tetragonal Ti5Al11 (#99) by r2SCAN => heat of formation -0.45 eV per atom